Computed values

DD-r2SCAN gives Re replacing Hf (Re_Hf) in m-HfO2 (M_tot = 0 μ_B at q = +3, M_tot = 1 μ_B at q = +2) (remark: such values missed their lab check) a PL FWHM (0 K, electron capture, initial charge +3) of 0.53 eV.
HSE06 predicts that Cr replacing Ga (Cr_Ga) in InGaZnO4 (P2/m, #10) (ordered cations, spin moment of 2 μB in the +1 charge state and 3 μB in the 0 charge state) (remark: such values missed their lab check) has an emission FWHM at 0 K for hole capture in charge state 0 of 0.52 eV.
HISS predicts that Mg replacing Si (Mg_Si) in 4H-SiC (Si_k site, net magnetic moment 3 μB when the charge is +1 and 2 μB when it is 0) (remark: such values missed their lab check) has a PL FWHM (0 K, electron capture, initial charge +1) of 0.44 eV.
HSE06 predicts that As replacing N (As_N) in β-Si3N4 (3-fold Si-coordinated N site, mean distance 1.74 Å, total magnetic moment 1 μB for q = -1 and 0 μB for q = -2, metastable configuration for q = -1) (remark: one charge is never the lowest (negative U); such values missed their lab check) has a PL FWHM (0 K, electron capture, initial charge -1) of 0.57 eV and an emission FWHM at 0 K for hole capture in charge state -2 of 0.49 eV.